DFT results

* amorphous WO3 network, reaction W-O + H2O → W-OH + H-O of one molecule with one W-O bond, at one 1.69 Å bond picked as typical, with the attacked W bonded to 5 O, and the leaving O to 1 W, before the molecule comes: r2SCAN+rVV10 (remark: a learned potential made the glass; its cells are open ones, with large voids) Bader charge of the attacked W 2.98 e, Bader charge of the leaving O -0.78 e